Simulation summary

reduced-density amorphous InGaZnO4 (ρ = 4.75 g cm⁻³), Zn atom (neighbours O at 1.93, 1.95, 2.01 and 2.03 Å; nearest metal Zn at 2.81 Å; 2.49 Å from the defect) at an O vacancy (charge +1; the missing O was bonded to 2 In and 1 Ga; nearest metals In at 1.6 Å, Ga at 1.9 Å, Zn at 2.5 Å, In at 2.8 Å and Ga at 3.0 Å) by LAK on r²SCAN geometries (remark: a learned potential made the glass; this form is never the stable one in HSE06) -> s-projected atomic spin population (PAW sphere) -0.004 electrons, p-orbital spin population in the atom's PAW sphere -0.003 electrons, d component of the site-projected spin magnetisation (PAW sphere) 0.013 electrons